Simulation summary

Q: What does r2SCAN+rVV10 give for a loss peak (mostly the scissor of NH2 bonded to Si) in the infrared difference spectrum (after less before, reacting groups only, field normal to the surface, 20 cm-1 line width) of the step N-H* + MoO2Cl2 → N-MoO2Cl* + HCl on Si(100)-(2×1), with one NH2 and one H on each dimer, and every NH2 on the same side of the row (1.2 nm² cell) (remark: the product may have lower forms)?
A: The harmonic normal-mode frequency is 1569 1/cm.